r²SCAN+rVV10 run on bare Si(100), with buckled dimers (p(2×2)), Br atom (in Br3Si; bonded to Si; one of 3 alike) of reacted SiBr4 (split into Br3Si (on Si) and Br (on Si)), coverage 0.85 per nm² (remark: other products may be lower) finished: interatomic distance between bonded Br and Si atoms = 2.21 angstrom, z − z(top heavy atom of the adsorbate-free surface) = 2.9 angstrom
r²SCAN+rVV10 run on CoSi2(111) (bare, Si-Co-Si termination), Br atom (bonded to Si and Co of the surface) of adsorbed atomic Br, surface coverage 0.91 nm⁻² finished: adsorbate–surface Br–Si bond length = 2.35 angstrom, adsorbate–surface Br–Co bond length = 2.51 angstrom, z − z(top heavy atom of the adsorbate-free surface) = 1.8 angstrom